## the reaction cyclo[C(CHCH3)CHCHCHCHCH]* + O* → cyclo[C(CHCH2)CHCHCHCHCH]* + OH* on Ru(10-11)
harmonic transition-state theory on RPBE//rev-vdW-DF2 results
log10 k_fwd (s⁻¹ per site, unit coverages) at 200 °C: -1.2
log10 k_fwd (s⁻¹ per site, unit coverages) at 300 °C: 1.2
log10 k_fwd (s⁻¹ per site, unit coverages) at 400 °C: 3.0
lg(k_rev/s⁻¹) at 300 °C, site-normalised, unit coverages: 3.5

## reaction Al(C2H5)2* + RuCl2(CO)3* → Al(C2H5)2Cl* + RuCl(CO)3* on the Al-terminated RuAl(100) surface
harmonic transition-state theory on r²SCAN+rVV10//rev-vdW-DF2 results
remark: the same calculation in rev-vdW-DF2 missed its lab check on barriers; close to its periodic image, so may depend on the cell's size; no saddle, as the path falls straight to the products
log10 k_fwd (s⁻¹ per site, unit coverages) at 200 °C: 5.8
log10 k_fwd (s⁻¹ per site, unit coverages) at 300 °C: 6.6
log10 k_fwd (s⁻¹ per site, unit coverages) at 400 °C: 7.2
lg(k_rev/s⁻¹) at 300 °C, site-normalised, unit coverages: -4.1